Simulation summary

| formula | symmetry | functional | ΔE relative to the ZB phase [meV atom⁻¹] |
|---|---|---|---|
| rocksalt cadmium(II) sulfide | #225 | PET-OMAD-S (machine-learned potential) | 87.30 |